formula & space group & case & functional & result \\
\hline
tetragonal Cd$_2$SSe & P$\bar{4}$m2, tetragonal & - & LDA & volume 25.7 Å³ per atom \\
rhombohedral platinum diselenide & R$\bar{3}$m, rhombohedral & 1 GPa & r2SCAN+D3(BJ) & lowest optical phonon at the zone centre (negative if imaginary) 179.2 cm⁻¹ \\
orthorhombic SnGe$_2$ & Pnnm, orthorhombic & - & HSE12s & volume 23.3 Å³ per atom \\
HgMg2SSe2 & P3m1 & - & r2SCAN & hole mass (harmonic mean over directions) 0.314 m_e \\